According to HSE, a substitutional tantalum impurity at the scandium site (Ta$_\text{Sc}$) in cubic Sc$_2$O$_3$ in Ia-3 (on the 24d site with 6 O neighbours at a mean 2.12 Å) has a shortest Ta–O separation, defect charge -1 of 1.97 Å, a Ta displacement from the ideal lattice site, charge state -1 of 0.41 Å, a shortest Ta–O separation, defect charge -2 of 2.04 Å and a Ta displacement from the ideal lattice site, charge state -2 of 0.48 Å.